Simulation summary

Compound & Space group & Case & Method & Result \\
\hline
Ti2TeO6 & Pbcn & - & HSE06 hybrid DFT & net moment 0.00 μB/atom \\
Ni2YSi2 & I4/mmm & - & r2SCAN meta-GGA & shear modulus 79 GPa; Young's modulus 200 GPa \\
Ga12Zn12MgLi4 & I-43m & - & r2SCAN meta-GGA & calculated band gap 0.00 eV \\
HfZnO3 & R-3c & - & r2SCAN meta-GGA & net moment 0.00 μB/atom \\
Bi2OSe2 & P4/nmm & temperature: 600, bands: hse06, carriers: electrons, doping: 19 & phonons at Γ and the response to a field (r²SCAN+rVV10) & polar phonon's effective energy 21 meV \\
scandium monocarbide & Immm & - & GGA-PBEsol & net moment 0.00 μB/atom \\
lithium nickelate & C2/m & temperature: 300 & r²SCAN+U & share of the heat-carrying phonons' scattering that is by four-phonon collisions at 300 K by the Boltzmann equation in r2SCAN+U 11.6 %; free path beyond which half of the heat is carried at 300 K by the Boltzmann equation in r2SCAN+U 13.6 nm; rise in the lattice thermal conductivity in r2SCAN+U at 300 K with one isotope of each element 2.9 % \\
GaZnCaAs2 & R-3m & - & r2SCAN meta-GGA & energy of formation -0.78 eV/atom \\
silver indium ditelluride & I-42d & temperature: 900, bands: hse06, carriers: holes, doping: 19 & perturbation theory (r²SCAN) & electronic permittivity, as AMSET was given it 9.7 \\
InSb4Te7 & P-3m1 & - & r²SCAN+rVV10 & width of the hyperbolic range of photon energy 0.00 eV; chroma C* 4; lightness L* 86; redness a* -1; yellowness b* -4; least plasma energy over polarisations 0.89 eV \\
LiAlP2S6 & P-31c & (2-1-12) surface & r²SCAN+rVV10 & surface energy 0.50 J/m2 \\
Cd3HgCs2Te5 & P-1 & - & r2SCAN meta-GGA & volume 40.7 Å³/atom \\